cubic Cl4KTl3 (#229) was studied in a fit to the RPA's screening (on r2SCAN's bands), where its screening wavenumber equals 1.22 Å⁻¹.
tetragonal Be2CdMgTe4 (#82) was studied in a fit to the RPA's screening (on r2SCAN's bands), where its screening wavenumber equals 1.16 Å⁻¹.
monoclinic BK3P2 (#15) was studied in a fit to the RPA's screening (on r2SCAN's bands), where its screening wavenumber equals 1.14 Å⁻¹.
Within a fit to the RPA's screening (on r2SCAN's bands), rhombohedral C2MgO6Pb (#148) is found to have a screening wavenumber of 1.39 Å⁻¹.
cubic BaBr6CaRb2 (#225) was studied in a fit to the RPA's screening (on r2SCAN's bands), where its screening wavenumber equals 1.14 Å⁻¹.
Within a fit to the RPA's screening (on r2SCAN's bands), trigonal BaGaHSi (#156) is found to have a screening wavenumber of 1.20 Å⁻¹.
Within a fit to the RPA's screening (on r2SCAN's bands), Na4HgSb2 (R-3m) is found to have a screening wavenumber of 0.98 Å⁻¹.
Within a fit to the RPA's screening (on r2SCAN's bands), hexagonal Ag3BaP3Ra2 (#189) is found to have a screening wavenumber of 1.25 Å⁻¹.
Within a fit to the RPA's screening (on r2SCAN's bands), hexagonal K2NaP (#194) is found to have a screening wavenumber of 1.05 Å⁻¹.
rhombohedral As2BeK2Rb2 (#166) was studied in a fit to the RPA's screening (on r2SCAN's bands), where its screening wavenumber equals 1.06 Å⁻¹.
Cs2Tl5Br7 (R-3m) was studied in a fit to the RPA's screening (on r2SCAN's bands), where its screening wavenumber equals 1.18 Å⁻¹.
rhombohedral As2CdNa4 (#166) was studied in a fit to the RPA's screening (on r2SCAN's bands), where its screening wavenumber equals 1.01 Å⁻¹.
triclinic As7Rb3 (#2) was studied in a fit to the RPA's screening (on r2SCAN's bands), where its screening wavenumber equals 1.10 Å⁻¹.
Within a fit to the RPA's screening (on r2SCAN's bands), B2 AuCs is found to have a screening wavenumber of 1.15 Å⁻¹.
Within a fit to the RPA's screening (on r2SCAN's bands), cubic AcP (#225) is found to have a screening wavenumber of 1.27 Å⁻¹.
Within a fit to the RPA's screening (on r2SCAN's bands), CsAlS2 (P-43m) is found to have a screening wavenumber of 1.12 Å⁻¹.